formula; space group; case; method; remark; result
La2Pd3AuSb4; P-4m2; neutral antimony vacancy (V_Sb) (site 2 of 3), 30-atom cell; r²SCAN; -; "average outward breathing displacement of the defect's nearest neighbours -0.028 angstrom; maximum atomic displacement in the host lattice 0.144 angstrom"
WZn6; Fm-3m; Ta substituting for W, 1 in 4; HSE; -; substitution energy 0.2 eV
VHfTaO6; P4_2nm; (100) surface plane, 7.1 Å film; r²SCAN; -; ionization potential 5.4 eV
YRu4P12; Im-3; Sb substituting for P, 1 in 24; HSE; doubtful: the average over energy may be far from the value at the Fermi level itself, and can even change the other way; DOS within ~0.4 eV of EF 0.102 states/eV per atom
YbNi2AsP; Fmm2; -; r²SCAN; -; V/N 15 Å3/atom
AlB2-type VB2; -; neutral nitrogen interstitial (N_i), 24-atom cell, B-rich; DFT-LDA; doubtful: it includes the strain energy of another functional's geometry; energy of formation 3.8 eV
CaTaIr; P4/nmm; (101) surface plane, 7.5 Å film; optPBE-vdW; -; DOS within ~0.2 eV of EF 0.938 states/eV per atom
Ti3Rh2Pd; P4/mmm; -; rMS-RPBEl; doubtful: it includes the strain energy of another functional's geometry; E_f -0.7 eV per atom
Ba2ScTaO6; P4/mmm; neutral scandium-on-tantalum antisite (Sc_Ta), 40-atom cell, from the pure elements; GGA-PBEsol; -; energy of formation 3.7 eV
Ba2Rh3PdSb4; C222; Cd substituting for Sb (site 2 of 3), 1 in 12; r2SCAN+D3(BJ)-ATM; doubtful: it includes the strain energy of another functional's geometry; substitution energy 1.0 eV
CdGa2HfO6; P-3m1; -; GAM; -; computed minimum direct band gap 1.554 eV
MgMo4Ir5; P4/mmm; (110) surface plane, 3.9 Å film; HSE03; -; DOS within ~0.2 eV of EF 0.766 states/eV per atom